{"formula": "InGaZnO4 with an amorphous structure", "case": "O atom (bonded to 1 In and 2 Zn; 3.62 Å from the defect) at interstitial H (charge +1; as a hydroxyl; nearest metals Zn at 2.5 Å, Ga at 2.5 Å, In at 2.6 Å, Zn at 2.6 Å and In at 2.9 Å)", "xc": "LAK on r²SCAN geometries", "remark": "such values missed their lab check; a learned potential made the glass; includes a lasting rearrangement of the glass", "quadrupole coupling C_Q of ¹⁷O [MHz]": 5.94}